Task: estimate the r2SCAN meta-GGA result for SrY3Ir [P21/m].
Answer: bulk resistivity times mean free path along the axis where the product is largest 52.0 ×10⁻¹⁶ Ω m² and spin polarization of the current -15 %